DFT results

formula	symmetry	method	formation energy from the elements [eV/atom]
double perovskite YBa2SbO6	No. 225	r²SCAN	-3.0